Calculated properties

manganese monoselenide (MnSe) [Fm-3m, No. 225] | GGA-PBE | magnetic moment per atom: 2.1 Bohr magnetons per atom
elemental ruthenium (Ru), (10-10) slab, 18.8 Å thick film | GGA-PBEsol (remark: doubtful: it includes the strain energy of another functional's geometry) | surface energy per unit area: 3.4 J/m2
indium mononitride (InN), (11-20) slab, 5.3 Å thick film | GGA-PBE | surface energy per unit area: 1.3 J/m2
ordered Hf0.5Ti0.5Se2 [P-3m1, No. 164] | LDA+SOC | DOS within ~0.4 eV of EF: 0.323 states/eV per atom